First-principles data

Q: What does DFT (LDA) give for BiRhF6 (R-3) (remark: doubtful: it includes the strain energy of another functional's geometry)?
A: The formation energy is -2.06 eV atom⁻¹.